First-principles data

Calculations on Al(CH3)3 adsorbed on Mo(110) precovered with 8.0 Cl per nm² (1.12 nm² cell) with rev-vdW-DF2 yield an Al-C bond length of the adsorbed species of 1.97 Å.